WC gives a (110)-oriented GaZnSc2 surface in Fm-3m (4.7 Å film) (remark: doubtful) an electronic density of states near the Fermi level (within about 0.2 eV) of 1.188 states/eV per atom. r²SCAN+D3(BJ)-ATM gives the (11-20) surface of Mg2InN in R-3m (4.8 Å film) an electronic density of states near the Fermi level (within about 0.2 eV) of 0.297 states/eV per atom. HISS+SOC predicts that a thin (311)-oriented layer of purple gold (AuAl2) (about 13 Å thick, with In for the outermost Al) has an electronic density of states near the Fermi level (within about 0.2 eV) of 0.376 states/eV per atom. BEEF-vdW gives a (010)-oriented Ir3ZrMg2 surface in Cmmm (6.7 Å film) (remark: doubtful) an electronic density of states near the Fermi level (within about 0.2 eV) of 0.756 states/eV per atom. PBEsol predicts that a thin (111)-oriented layer of WNb (about 7 Å thick, with Ta for the outermost Nb) has an electronic density of states near the Fermi level (within about 0.2 eV) of 1.255 states/eV per atom. PBEsol gives a (10-10)-oriented ZnMg5 surface in R32 (4.6 Å film) an electronic density of states near the Fermi level (within about 0.2 eV) of 0.609 states/eV per atom. LDA gives Li2CaAg2P2 in R-3m an electronic density of states near the Fermi level (within about 0.2 eV) of 0.115 states/eV per atom. MS1 gives a thin (001)-oriented layer of Al4MoTi (about 12 Å thick ({001} on the underlying tetragonal axes)) an electronic density of states near the Fermi level (within about 0.2 eV) of 0.506 states/eV per atom and a maximum site-projected spin moment of 0.356 Bohr magnetons. PBEsol predicts that a (100)-oriented PdSr3Ba2 surface in Immm (6.6 Å film) has an electronic density of states near the Fermi level (within about 0.2 eV) of 1.234 states/eV per atom. PBEsol gives a (001)-oriented CuAgCo surface in C2/m (13.5 Å film) an electronic density of states near the Fermi level (within about 0.2 eV) of 0.823 states/eV per atom, a spin polarization around the Fermi energy of -59.99 % and a maximum site-projected spin moment of 1.681 Bohr magnetons. SOGGA predicts that Ga6NiLa2 in Fm-3m has an electronic density of states near the Fermi level (within about 0.2 eV) of 0.327 states/eV per atom. HSE06 gives a (10-10)-oriented Cu2AgPd3 surface in P-3m1 (9.4 Å film) an electronic density of states near the Fermi level (within about 0.2 eV) of 0.329 states/eV per atom. r2SCAN predicts that a (110) film of Ca5Zn4Ge (about 10 Å thick (on the ordered crystal's own axes), with Mg for the outermost Ca) has an electronic density of states near the Fermi level (within about 0.2 eV) of 0.497 states/eV per atom. r2SCAN gives Nb2HfSi2 in P4/mbm an electronic density of states near the Fermi level (within about 0.2 eV) of 0.199 states/eV per atom. TM predicts that a (110)-oriented ZnIrCrTi surface in F-43m (10.7 Å film) has an electronic density of states near the Fermi level (within about 0.2 eV) of 0.597 states/eV per atom, a spin polarization around the Fermi energy of -9.25 % and a maximum site-projected spin moment of 3.236 Bohr magnetons. HSE06 gives the (101) surface of Ti4IrAu in P4/mmm (11.6 Å film) an electronic density of states near the Fermi level (within about 0.2 eV) of 0.411 states/eV per atom.